According to DFT-r2SCAN, a (10-11)-oriented surface of HfZrCN (R3m) (outermost layer a half-occupied layer of Zr, subsurface C) has a work function of 2.22 eV.
At the DFT-r2SCAN level, a neutral platinum monovacancy (V_{Pt}) in BaPt2Ga2 (P21/c) (in the platinum-rich limit, 4e position at fractional coordinates 0.37, 0.6, 0.89) shows a formation energy of 2.14 eV.
At the DFT-r2SCAN level, the (111) surface of TaRuAs (F-43m) (ending in As over Ru, from the bulk band edges) shows an electron affinity of 4.45 eV.
At the DFT-r2SCAN level, a (110)-oriented surface of AuCu3-type YIn3 (outermost layer YIn, subsurface 2 In and, on the other side, outermost layer 2 In, subsurface YIn) shows a mean surface energy of 0.89 J/m² and a mean tensile surface stress averaged over directions of 1.3 N/m.